With r2SCAN+U+rVV10, we obtain for MnMo3Sb4O4F36 (space group P1) a mass per unit volume of 3.91 g/cc and an energy relative to the most stable decomposition products of 65 meV per atom.
Calculations on ThCr2Si2-type SrCo$_2$P$_2$ (space group I4/mmm) with r2SCAN+rVV10 yield a mass per unit volume of 5.46 g/cc, an energy relative to the most stable decomposition products of -73 meV per atom, a cohesive energy of the solid of 4.65 eV atom⁻¹ and an electronic density of states at the Fermi level N(E$_F$) of 0.48 per eV per atom.